Simulation summary

Zr2ZnN (R-3m), substitutional Sn impurity at the Zr site, substituted fraction x = 1/14 by PET-MAD-S 1.6 (machine-learned potential) => substitutional energy 1.62 eV
La3NiSn (P63/mmc), substitutional Cd impurity at the Sn site, substituted fraction x = 1/6 by GGA-PBEsol => substitutional energy 1.11 eV
SrCuO2 (Cmcm), substitutional Mn impurity at the Cu site, substituted fraction x = 1/8 by r²SCAN => substitutional energy -2.47 eV
Au4Cu (I4/mmm), substitutional Pd impurity at the Au site (next to 8 Au and 4 Cu), substituted fraction x = 1/20 by r2SCAN+SOC (remark: doubtful: it includes the strain energy of another functional's geometry) => substitutional energy -0.40 eV
CuIn5 (I4/mcm), Fe substituting for Cu, 1 in 4 by GGA-PBEsol (remark: doubtful) => substitutional energy 0.21 eV
BaCu2Al3 (Cmcm), substitutional Zn impurity at the Cu site, substituted fraction x = 1/8 by AM05 (remark: doubtful: it includes the strain energy of another functional's geometry) => substitutional energy 0.28 eV
Hf3Ta2NbC6 (P3m1), substitutional Zr impurity at the Hf site (site 2 of 3), substituted fraction x = 1/9 by HSE => substitutional energy 0.10 eV
InGa5P4As2 (C222), Si substituting for Ga (site 1 of 3), 1 in 10 by MACE-MPA-0+D3(BJ) (machine-learned potential) => substitutional energy 0.77 eV
δ-Sb2Te, substitutional As impurity at the Sb site (site 1 of 3), substituted fraction x = 1/24 by PET-MAD-S 1.6 (machine-learned potential) (remark: doubtful: it includes the strain energy of another functional's geometry) => substitutional energy 0.12 eV
Al6As5Sb (P-4m2), substitutional Te impurity at the As site (site 3 of 3), substituted fraction x = 1/20 by DFT-LDA (remark: doubtful: it includes the strain energy of another functional's geometry) => substitutional energy 1.12 eV
Zr2Si (dizirconium silicide) (I4/mcm), substitutional Rh impurity at the Zr site, substituted fraction x = 1/16 by optB88-vdW (remark: doubtful: it includes the strain energy of another functional's geometry) => substitutional energy 0.71 eV
VW2MoSi8 (P4/mmm), substitutional Sb impurity at the Si site (next to 5 Si, 4 V and 1 W), substituted fraction x = 1/32 by r²SCAN => substitutional energy 1.80 eV
BSi2P (I-42d), substitutional Sn impurity at the P site, substituted fraction x = 1/16 by vdW-DF-cx (remark: doubtful: it includes the strain energy of another functional's geometry) => substitutional energy 2.70 eV
D022 VAl3 (I4/mmm), Zr substituting for Al (site 1 of 2), 1 in 27 by PET-OMAD-S (machine-learned potential) => substitutional energy 0.49 eV
Ti4C2SSe (P-6m2), substitutional Cl impurity at the S site, substituted fraction x = 1/4 by GGA-PBEsol => substitutional energy 1.04 eV
WC-type molybdenum monocarbide, substitutional Bi impurity at the Mo site, substituted fraction x = 1/18 by HSE => substitutional energy 7.97 eV
C40 chromium disilicide, substitutional Mo impurity at the Cr site, substituted fraction x = 1/9 by PET-OMat-S (machine-learned potential) => substitutional energy -0.13 eV
Pb3SnS4 (P21/m), substitutional Sb impurity at the Pb site (site 2 of 3), substituted fraction x = 1/12 by DFT-LDA (remark: doubtful: it includes the strain energy of another functional's geometry) => substitutional energy 0.98 eV
Ba2P7Br (P21/m), substitutional Ge impurity at the P site (site 5 of 5), substituted fraction x = 1/28 by PET-OMat-S (machine-learned potential) => substitutional energy 1.17 eV
YScCS (P63mc), substitutional N impurity at the C site, substituted fraction x = 1/8 by HSE => substitutional energy -2.47 eV
1T-ZrTe2 (P-3m1), Pt substituting for Zr, 1 in 9 by rVV10 => substitutional energy 2.46 eV
Sc4Ir7Ge6 (Im-3m), substitutional La impurity at the Sc site, substituted fraction x = 1/8 by r2SCAN-L (remark: doubtful: it includes the strain energy of another functional's geometry) => substitutional energy 0.56 eV
chalcopyrite copper aluminum sulfide, substitutional Se impurity at the Al site, substituted fraction x = 1/8 by PET-OMat-S (machine-learned potential) => substitutional energy 4.33 eV
MnPt2Ag (P2/m), Au substituting for Pt, 1 in 16 by PET-OMat-S (machine-learned potential) => substitutional energy 0.22 eV